{"compound": "α-zirconium nitride bromide", "method": "r2SCAN+rVV10", "DOS effective mass of electrons mde [mₑ]": 1.42, "lightest principal electron mass [mₑ]": 0.34, "vertical energy gap from the conduction band edge to the next band up [eV]": 1.42, "hole DOS mass [mₑ]": 1.30, "hole effective mass in the lightest direction [mₑ]": 0.41, "hole effective mass in the heaviest direction [mₑ]": 11.03}
{"compound": "Ca3SbN", "space_group": "P63/mmc", "method": "r2SCAN meta-GGA", "DOS effective mass of electrons mde [mₑ]": 0.80, "lightest principal electron mass [mₑ]": 0.44, "heaviest principal electron mass [mₑ]": 0.61, "vertical energy gap from the conduction band edge to the next band up [eV]": 0.00, "hole DOS mass [mₑ]": 0.31, "hole effective mass in the lightest direction [mₑ]": 0.21}
{"compound": "3R-molybdenum ditelluride", "method": "r2SCAN meta-GGA", "DOS effective mass of electrons mde [mₑ]": 1.87, "lightest principal electron mass [mₑ]": 0.50, "heaviest principal electron mass [mₑ]": 0.62, "vertical energy gap from the conduction band edge to the next band up [eV]": 0.83, "r2SCAN DOS effective mass of holes [mₑ]": 1.49, "hole effective mass in the lightest direction [mₑ]": 1.23}